beta-N4Si3 in P6_3/m, platinum interstitial defect, N↑ − N↓ equivalent to 0 μB at q = +2 and 1 μB at q = +1; DD-r2SCAN (remark: the spin is unsure; a lower electronic state was found; such barriers missed their lab check, and real ones can be far lower); classical h⁺ capture barrier (CCD curve crossing, q_initial = +1) 0.02 eV; Marcus hole-capture barrier, q = +1 0.01 eV